Q: What does r2SCAN+rVV10 give for a surface Al atom (bonded to 6 Al, and to F of the adsorbate; 0.4 Å above the adsorbate-free surface's top heavy atom; one of 2 alike) beside reacted MoF6 (split into F4Mo (on Al) and 2 × F (on Al)) on clean Al(111) (0.91 nm⁻² coverage) (remark: other products may be lower)?
A: The min. Al-Al bond distance is 2.83 Å, the length of the longest aluminum–aluminum bond is 2.92 Å and the substrate–adsorbate bond distance d(Al–F) is 1.82 Å.